Simulation summary

We ran optPBE-vdW on a freestanding sheet of GeSeTe [P2₁/m, #11] (layer count 2) and found that its density of states within about 0.2 eV of the Fermi level is 0.044 states/eV per atom.

When a (001)-oriented slab of CaPd₂Sn (~11 Å thick, indexed on the ordered crystal's axes, outermost Ca replaced by Sr) is calculated with N12, the calculated band gap is 0.00 eV.

We ran HSE06 on Si substituting for Ge (5-fold site) in CaGe2O5 [Pbam] (1 in 8) and found that its calculated widest gap near the Fermi level is 4.907 eV and its calculated gap between filled and empty levels is 4.907 eV.

We ran MACE-MPA-0 (machine-learned potential) on Ir₄SbAs₃Te₄ [P1, #1] and found that its formation energy is -0.42 eV per atom.